Computed values

ωB97M-V/C-PCM//B3LYP-D4 gives the aqueous oxidation of the Si-Si bond of Si(SiH3)F2-SiH3 (a cluster model of silicon) by HO2⁻ (6 further explicit waters, etchant at 1 mol/L, multistep oxidation) (remark: this method missed its lab check) a Gibbs free energy of the reactant complex relative to the separated reactants at 25 °C of 10.3 kJ/mol, a free-energy difference at 25 °C (first intermediate, an adduct, minus separated reactants) of 0.1 kJ/mol, a Gibbs energy ΔG of transition state 2 (transfer of hydrogen) relative to the infinitely separated reactants at 25 °C of 10.2 kJ/mol, a Gibbs free energy change from the separated reactants to the second intermediate, an adduct, at 25 °C of -46.0 kJ/mol, a ΔG_TS3 (relative to separated reactants, Si-O formation, Si-Si cleavage, O-O cleavage, H transfer, T = 25 °C) of -14.4 kJ/mol and a G(product complex) − G(separated reactants) at 25 °C of -600.2 kJ/mol.